Simulation summary

Crystal; Symmetry; System; Method; Electron work function [eV]; experiment
(210) Ta3Si surface; P4_2/n, No. 86; -; DFT-PBEsol; 4.0; -
(010) Sc2HfSe4 surface; Cmmm, No. 65; -; DFT-PBEsol; 4.2; -
(0001) ScTaC surface; P-3m1, No. 164; -; DFT (r2SCAN); 3.9; -
hcp Tc; P63/mmc; (20-21) surface; DFT (r2SCAN); 4.7; Tc (P63/mmc): work function 4.58 eV (polycrystal)